Calculated properties

PBEsol run on TaWPt₂Te₈ [P2/m] finished: mean distance from the W site to its 6 nearest neighbours = 2.717 Å